As in place of one Si atom 5.4 Å below the Si-terminated C49-TiSi2(021) surface, axes a < c < b; r2SCAN+rVV10 on rescaled rev-vdW-DF2 geometries (remark: the same calculation in rev-vdW-DF2 missed its lab check on pure metals; the real surface would probably be partly covered by its own adatoms); reaction energy of As-for-Si substitution by AsH3 gas, with 3/2 H2(g) and solid Si as by-products -0.39 eV
amorphous SiO2 with 4.1 OH per 100 Å² of surface, reaction O-H* + HfCpCl3 → O-HfCl3* + CpH (HfCpCl3 = trichloro(cyclopentadienyl)hafnium) at a full inhibitor layer of (dimethylamino)trimethylsilane (bound by SiMe3(NMe2) + H* → SiC3H9* + C2H7N; 2.8 per nm²), less one molecule per cell,, supercell area 1.45 nm², p_gas = 10 Pa; transition-state theory on ωB97M-V//r2SCAN+rVV10 (remark: not checked against measurements; one patch of a glass that a learned potential made; the slab has a lower form; with estimated vibrations); log10 of the rate constant from the adsorbed state in s⁻¹ at 250 °C -3.6
organosilicate glass (SiCOH) with two methyl groups to three Si (modelled as Si27C18O45H54), reaction Si-CH3 + HCl → Si-Cl + CH4 of one molecule with one Si-CH3 bond, at one 1.84 Å bond picked for a low transition state, with the attacked Si bonded to 3 O and 1 C, and the leaving C to 3 H and 1 Si at angles of 109°, 112° and 112° to the bond; PBE0-D3(BJ) on r2SCAN+rVV10 geometries (remark: the glass is a bond-switching model); theoretical Γ-point band gap of the cell before the molecule is introduced 7.97 eV; theoretical Γ-point band gap of the supercell in the pre-reaction complex 8.08 eV; theoretical electronic gap of the cell at k = 0 in the transition state (TS) 6.38 eV; theoretical Γ–Γ gap of the periodic cell in the product configuration 8.00 eV
HfZrO4 (space group Pc), Cu_Hf, polar orthorhombic phase, Hf and Zr in alternate (001) planes, charge -2, spin 1/2, about C1 symmetry, nucleus: Cu with 5 O at 1.99 to 2.21 Å, part of the defect and with the most spin; PBEsol on HSE06 geometries; local spin population from Voronoi analysis 0.607 electrons
antipolar Pbca ZrO2 (001) slab in vacuum (6 cation layers), indexed with a = 10.1 Å, b = 5.3 Å, c = 5.1 Å, clean slab biaxially strained by +1.5%; r2SCAN+rVV10 (remark: not checked against measurements); ECN of cation layer 1 from each surface, averaged over the two sides 5.0; ECN of cation layer 2 from each surface, averaged over the two sides 6.8; ECN of cation layer 3 from each surface, averaged over the two sides 6.7
Mg2Ir5GeB2 (space group P4/mbm), r2SCAN-relaxed structure; HSE06 + Boltzmann transport with a constant relaxation time (remark: the same calculation in r2SCAN missed its lab check on Hall coefficients for a constant mean free path; a component's sign depends on the scattering that is assumed; so anisotropic that a polycrystal's value can lie far from the mean); ordinary R_H (B ∥ a, B → 0, 295 K) 3.15 ×10⁻¹⁰ m³/C; ordinary part of the weak-field Hall coefficient at 295 K for H//c (R_H < 0 if electron-like) 9.31 ×10⁻¹⁰ m³/C; 295 K ordinary Hall coeff. (low field, avg. over directions, − for electrons, + for holes) 5.20 ×10⁻¹⁰ m³/C
a-In–Ga–Zn–O with cation ratio In:Ga:Zn = 1:1:2, O atom (neighbours Ga at 1.84 Å (which has 4 O), Ga at 1.85 Å (3 O), In at 2.13 Å (6 O); 2.73 Å from the defect) at an O vacancy holding one H (charge +1; as H on metal; the missing O was bonded to 2 Ga and 1 Zn; nearest metals Ga at 1.8 Å, Ga at 2.1 Å, Ga at 3.2 Å, Zn at 3.4 Å and Zn at 3.4 Å); HSE06 on r2SCAN geometries (remark: such values missed their lab check; a learned potential made the glass; includes a lasting rearrangement of the glass); C_Q(¹⁷O) 6.17 MHz; quadrupolar asymmetry parameter η_Q 0.21
non-crystalline In-Zn oxide of metal composition In:Zn = 1:1, O atom (bonded to 2 In and 2 Zn; 3.98 Å from the defect) at an O vacancy holding two H (charge 0; as two H on metals; the missing O was bonded to 4 In; nearest metals In at 2.1 Å, In at 2.2 Å, In at 2.2 Å, In at 2.3 Å and Zn at 3.5 Å); r2SCAN (remark: not checked against measurements; a learned potential made the glass; with the core hole its sign may differ); initial-state chemical shift of the O 1s binding energy from its mean in the defect-free film 0.04 eV; initial-state O 1s core-level binding energy shift relative to the same atom in the defect-free structure -0.08 eV
gaseous TaO(NH2)3, name: triamidooxotantalum; PBE0-D3(BJ)//ωB97X-D3(BJ) (remark: not checked against measurements; the ion is at best metastable; a dipole-bound anion wouldn't show in this basis); adiabatic electron affinity E_ea -0.36 eV
a-Si3N4 with 4.3 NH2/nm² and 4.3 NH/nm², tricarbonyl(trimethylenemethane)ruthenium adsorbed on a full inhibitor layer of CF3COOH (bound by CF3COOH + NH2* → C2O2F3* + NH3; 3.4 per nm²), less one molecule per cell,, supercell area 1.16 nm², p_gas = 10 Pa; transition-state theory on rev-vdW-DF2//r2SCAN+rVV10 (remark: not checked against measurements; one patch of a glass that a learned potential made; the slab has a lower form; with estimated vibrations); log10 of the equilibrium fractional coverage by the intact molecule at 250 °C, ignoring reactions -8.7
interstitial Mo in amorphous W2C, starting positions at the largest voids, after relaxation, mean over sites; PBEsol on r2SCAN geometries (remark: the same calculation in r2SCAN missed its lab check; a learned potential made the glass; single hops understate the barrier to diffusion); migration barrier of the lowest-energy single hop, relative to its starting site 2.59 eV; E_sol(TS) of the lowest-barrier hop, ref. bulk Mo 3.23 eV
gaseous Ni(acac)2, acac: acetylacetonato; r2SCAN-D4//PBE0-D3(BJ) (remark: a ground state's spin is unsure; the program warned about an electronic state); singlet–triplet splitting, E_T − E_S 22.3 kJ mol⁻¹